First-principles data

Q: What does HSE06 give for Zr on Hf's site next to a vacancy of O in monoclinic HfO2 (space group P21/c) (on the O site with 3 Hf neighbours at a mean 2.08 Å, net spin 1 μB at charge +1 and 0 μB at charge 0, in a metastable form at charge 0)?
A: The ε(+1/0) − E_v is 4.11 eV and the E_c − ε(+1/0) is 1.61 eV.

Task: estimate the r²SCAN with HSE06 band edges result for Pt on the Si site (Pt_{Si}) in 4H-silicon carbide (Wyckoff 2b site, 4-fold coordinated by C, mean neighbour distance 1.89 Å) (remark: spin-orbit coupling matters here, and is left out; less sure for a partly filled d or f shell; the host's gap may be too narrow).
Answer: ε(-1/-2) − E_v 2.83 eV and E_c − ε(-1/-2) 0.31 eV